reaction RuH2Cl(g) + e⁻ → RuHCl⁺(g) + H⁻(g) + e⁻
functional: B2GP-PLYP-D3(BJ)//ωB97X-D3(BJ)
remark: not checked against measurements; a species has a lower, rearranged form
minimum energy thermochemically required for the reaction at 0 K: 10.42 eV

gas-phase ion-pair formation e⁻ + AlCl2(OiPr) → AlCl2⁻ + OiPr⁺ (rearranged) + e⁻
functional: CCSD(T)//ωB97X-D3(BJ)
remark: not checked against measurements
minimum energy thermochemically required for the reaction at 0 K: 8.33 eV

one F atom filling a single Co vacancy 0.1 Å beneath the Co/Si-terminated (100) facet of CoSi, F does not stay on-site when relaxed
functional: rev-vdW-DF2
remark: this method missed its lab check on pure metals; the clean slab may be magnetic; metastable, as the impurity lies lower away from the site
formation energy of substitutional F on the Co site, with μ_F from gas-phase HF − ½ H2 and μ_Co from ferromagnetic bulk Co: -0.13 eV

monoclinic HfO2 (#14), H_{i}-Ta_{Hf}, charge 0, C1 symmetry, local vibrational mode: the 3rd highest of 3
functional: r2SCAN
vibrational frequency in the harmonic approximation: 1021 cm⁻¹
harmonic frequency with ¹⁸O substituted for ¹⁶O at a nearby O site: 1018 cm⁻¹

elementary step cyclo-CH(SiCl)CHCHCHCH* → (Cp)* + SiCl* on the Si termination of PtSi(011) (cell axes b < a < c)
functional: harmonic transition-state theory on RPBE//rev-vdW-DF2
log10 kf(200 °C) in s⁻¹: 7.2
log10 kf(300 °C) in s⁻¹: 8.4
log10 kf(400 °C) in s⁻¹: 9.3
300 °C reverse rate constant per site at unit coverages, log10(k/s⁻¹): 10.0

gas-phase dissociative electron attachment e⁻ + AlMe3(NMe3) → AlMe2(NMe3) + CH3⁻
functional: B2GP-PLYP-D3(BJ)//ωB97X-D3(BJ)
remark: not checked against measurements
minimum energy thermochemically required for the reaction at 0 K: 3.68 eV

reaction Pt(acac)* + H* → Pt* + Hacac* on Pt(111), Hacac: acetylacetone (enol), acac: acetylacetonate
functional: RPBE//rev-vdW-DF2
remark: the saddle is only one stage's, and another may be higher; DFT didn't follow the whole path
activation barrier with respect to the separately adsorbed reactants: 1.48 eV

gas-phase reaction WCl5 → WCl4 + Cl
functional: a collision-limit estimate on PBE0-D3(BJ) with Lindemann falloff
remark: not checked against measurements; spin-orbit coupling is treated only roughly
log10 of the upper limit to the rate constant in s⁻¹ at 300 °C in 100 Pa of N2: -7.7

P-doped Σ7 (321)[-111] symmetric tilt grain boundary of bcc W, interstitial, 5.32 solute atoms/nm²
functional: r2SCAN
minimum P-W distance: 2.40 Å
minimum P-P distance: 2.74 Å
Q_Bader of solute P: -1.01 e
normal expansion relative to the clean grain boundary: 0.47 Å

reaction of adsorbed NH3 with adsorbed I to form adsorbed NH2 and adsorbed HI on the Si-terminated (10-12) facet of TaSi2
functional: harmonic transition-state theory on RPBE//rev-vdW-DF2
300 °C reverse rate constant per site at unit coverages, log10(k/s⁻¹): 6.6

aqueous conversion of [Zn(CH2N5)2(H2O)4] (octahedral, singlet, ligand bound by 2 ring N) to [Zn(CH2N5)2(H2O)2] (tetrahedral, singlet, ligand bound by 2 ring N), balanced by liquid water; ligand, in any protonation state: 5-aminotetrazolate
functional: PBE0-D3(BJ)/SMD//B3LYP-D4 with no outer waters
remark: not checked against measurements
standard free energy change ΔG° at 25 °C: -12.0 kJ mol⁻¹

orthorhombic IrPdB (#43), r2SCAN cell and atomic positions, with b > a > c
functional: r2SCAN with spin–orbit coupling
(ρ₀λ)_a, constant mean free path: 15.7 ×10⁻¹⁶ Ω m²
resistivity–mean free path product for transport along b, constant-λ approximation: 28.2 ×10⁻¹⁶ Ω m²
product of bulk resistivity and electron mean free path for current along c, with constant mean free path: 15.4 ×10⁻¹⁶ Ω m²
ρλ product (constant mean free path, from the direction-averaged conductivity): 18.3 ×10⁻¹⁶ Ω m²

ZrB2(0001)/w-AlN(0001)/ZrB2(0001) junction in short circuit with B termination of both electrodes, 8 cation planes thick, AlB2-type ZrB2 strained to fit the film, abrupt single-domain model, at the interface that the polarization points toward
functional: r2SCAN+rVV10
remark: not checked against measurements
vertical distance between the outermost film cations and the electrode's surface plane: 2.21 Å
interface-plane rumpling on the electrode side: 0.02 Å
QTAIM charge per unit area on the closer half of the electrode: -6.73 e/nm²
average Bader charge per N atom in the film's outermost N layer: -2.39 e
largest outward offset of the film's N from its terminal cation layer: -0.62 Å

reaction Ti(CH3CH(CH3)O)4(g) + 2 SiH3N(CH3)2(g) → TiSi2(s) + 4 CH3C(CH3)O(g) + 2 CH3NCH2(g) + 6 H2(g)
functional: ωB97M(2) with measured sublimation enthalpies and rev-vdW-DF2's formation energy of the solid
remark: the same calculation in ωB97M-V missed its lab check
heat of reaction at 298 K (ΔH): 7.21 eV

Gd-doped monoclinic Hf0.5Zr0.5O2 (P21/c) with Gd on 6.25% of cation sites and charge-compensating vacancies on 1.56% of O sites, in-plane lattice fixed to the polar phase's (001) plane at 0% biaxial strain, most stable orientation of this phase, one Hf15Zr15Gd2O63 special quasirandom structure
functional: r2SCAN+rVV10
mean BEC of Gd: 3.95 e
mean BEC of Hf: 5.14 e
mean BEC of Zr: 5.23 e
mean BEC of O: -2.59 e

Al(C2H5)2Cl adsorbed on Al/Ir-terminated IrAl(110)
functional: rev-vdW-DF2
adsorption zero-point energy difference, adsorbed minus free state: 0.03 eV
sum of net atomic Bader charges over the adsorbate: 0.32 e
adsorbate-induced work function change, one adsorbate per 1.02 nm²: -0.32 eV
highest harmonic vibrational frequency of the adsorbate: 2997 cm⁻¹

gas-phase dissociative electron attachment e⁻ + HfCl(OMe)3 → HfCl(OMe)2⁻ + OCH3
functional: B2GP-PLYP-D3(BJ)//ωB97X-D3(BJ)
remark: not checked against measurements
minimum energy thermochemically required for the reaction at 0 K: 4.60 eV

gas-phase dissociative ionization e⁻ + GeCl3(NEtMe) → GeCl3 + NEtMe⁺ (rearranged) + 2 e⁻
functional: PBE0-D3(BJ)//ωB97X-D3(BJ)
remark: not checked against measurements
minimum energy thermochemically required for the reaction at 0 K: 8.17 eV

Si2H6 adsorbed on the Rh(111) surface precovered with 4.0 × 10^14 Cl atoms/cm², in-plane cell area 1.01 nm²
functional: optB88-vdW//rev-vdW-DF2
remark: the same calculation in rev-vdW-DF2 missed its lab check on clean surfaces; it may split as it lands
Ead (negative = bound): -0.74 eV

t-Hf0.5Zr0.5O2:La (P42/nmc) with 6.25% La on the cation sublattice and 1.56% charge-compensating V_O on the O sublattice, in-plane lattice fixed to the polar phase's (111) plane at +1% biaxial strain, most stable orientation of this phase, one Hf15Zr15La2O63 special quasirandom structure
functional: r2SCAN+rVV10
remark: the tetragonal cell is distorted, and is tetragonal only on average
O effective coordination number: 3.3
mean bond distance of O to its bonded neighbours: 2.148 Å

polar orthorhombic (Pca21) ZrO2 with Ge on 6.25% of the cation sites, uniform switching with polar-spacer interchange, (111) film, ε_biax = -1%, one quasirandom Zr30Ge2O64 cell
functional: LDA
remark: not checked against measurements
ferroelectric switching barrier: 14.9 meV per formula unit
ΔE(reversed − initial), same dopant site occupancy: 0.0 meV per formula unit
half the switched polarization along c: 50.2 μC cm⁻²

bare NiAl(110), F atom (bonded to W; F-W 1.88 Å) of intact adsorbed WF6, coverage 1.08 per nm²
functional: PBEsol ΔSCF on r2SCAN+rVV10 geometries
remark: its lab check passed, but had no case like this; partly dissociated, with a bond stretched by over 18%; may be in another magnetic state; at best metastable, as a reacted form is lower
Fermi-referenced F 1s XPS binding energy calibrated to a single measured peak: 683.95 eV

2H-MoS2 (#194), H_{i}-H_{i}, 2H polytype, at the measured lattice, charge 0, Ci symmetry, local vibrational mode: the 2nd highest of 4, mainly a rattling of the whole H2 molecule
functional: r2SCAN
vibrational frequency in the harmonic approximation: 704 cm⁻¹
wavenumber ν̃ in the harmonic approximation for ²H on both H sites of the defect: 519 cm⁻¹

amorphous In-Zn oxide (In:Zn = 1:5), Zn atom (bonded to 4 O at 1.93 to 2.03 Å), defect-free, quenched sample 1
functional: r2SCAN
remark: such values missed their lab check; a learned potential made the glass
⁶⁷Zn quadrupole coupling constant (C_Q): 23.9 MHz
EFG asymmetry parameter η: 0.55

cubic HfIr3 (#221), monocrystalline with (001) top facet, current flow along [100], zero surface specularity
functional: r2SCAN + a Boltzmann size-effect model
remark: not checked against measurements; its bulk resistivity comes from a calculation that missed its lab check
square-wire resistivity at 295 K and 5 nm linewidth: 28.8 μΩ cm
square-wire resistivity at 295 K and 10 nm linewidth: 19.7 μΩ cm
square-wire resistivity at 295 K and 20 nm linewidth: 15.0 μΩ cm

reaction Ru(Cp)* → Ru* + (Cp)* on Al-terminated RuAl(100)
functional: harmonic transition-state theory on RPBE//rev-vdW-DF2
remark: no saddle, and the path may rise further
log10 kf(200 °C) in s⁻¹: -1.9
log10 kf(300 °C) in s⁻¹: 0.7
log10 kf(400 °C) in s⁻¹: 2.5
300 °C reverse rate constant per site at unit coverages, log10(k/s⁻¹): 12.4

cubic Ni3Al (#221), C bound to the Al vacancy, C–Ni coordination number 6, E_f(V_Al) included, reference states: diamond and elemental Al
functional: PBEsol on rescaled r2SCAN geometries
remark: not checked against measurements; run without spin, though r2SCAN would give the crystal moments
energy of solution ΔE_sol (ZPE not included): 3.26 eV

a-Ta2O5 (4.7 OH/nm²), reaction MoCl5 → MoCl4* + Cl* at a full inhibitor layer of acetylacetone (enol) (bound by Hacac + OH* → C5H7O2* + H2O; 3.1 per nm²), 1.27 nm² surface unit cell, gas-phase pressure of 10 Pa
functional: transition-state theory on HSE06-D3(BJ)//r2SCAN+rVV10
remark: not checked against measurements; from a constrained structure, not a true saddle; one patch of a glass that a learned potential made; other bonds change too; the slab has a lower form; with estimated vibrations
Arrhenius activation energy at 400 °C, relative to the adsorbed state: 0.50 eV
log10 k_fwd (k_fwd in s⁻¹, adsorbed reactant) at 400 °C: 9.4
log10 of the gross forward rate per site in s⁻¹ at 400 °C, not corrected for the reverse reaction: 3.6

N diffusing outward at the Mo(110) surface, nitrogen overlayer of 10.7 atoms/nm² (6 per cell), most loosely bound atom migrating from its most stable interstitial site in the top 2.15 Å to its most stable adsorption site, others left adsorbed
functional: BEEF-vdW + harmonic transition-state theory on rescaled rev-vdW-DF2 geometries and vibrations
remark: not checked against measurements; the saddle leads to a state with another adatom moved
log₁₀(k/s⁻¹) at 200 °C: -4.3
log₁₀(k/s⁻¹) at 300 °C: -1.2
log₁₀(k/s⁻¹) at 400 °C: 0.9

the 180° domain wall on (10-10) in wurtzite MgSe, the zigzag inversion boundary IDB*
functional: r2SCAN+rVV10
remark: this method missed its lab check
dilatation normal to the domain wall: 7 pm

S on the Si site at the coincidence interface between tetragonal MoSi2(110) and N-terminated TaN(0001) in the WC structure, most favorable segregation site, 1 solute per 0.71 nm², supercell with 4:9 surface cells, rotation angle 0.1°, in-plane strains in TaN of 2.8% and 2.5%
functional: r2SCAN
remark: an idealized interface, with no sites tried inside the TaN
minimum S-Mo distance from the solute: 2.52 Å
minimum S-Si distance from the solute: 2.59 Å
S solute charge from Bader analysis: -0.84 e
S solute Voronoi volume: 17.0 Å³

S on the Si site at the coincidence interface between tetragonal WSi2(110) and Ta-terminated TaN(0001) in the WC structure, one impurity atom per 0.71 nm², near-coincidence match of 4:9 surface cells, in-plane rotation 0.2°, misfit accommodated by straining TaN 3.1% and 2.3%
functional: r2SCAN
remark: this method missed its lab check; an idealized interface, with no sites tried inside the TaN; the host has moments that may be an artifact; the conductor would break within itself first
solute-induced change in the work of separation per solute atom in the Rice-Wang model, solute on the WSi2 side after fracture (negative = embrittling): -1.86 eV
change in work of separation per unit area, solute on the WSi2 fracture surface: -0.42 J/m^2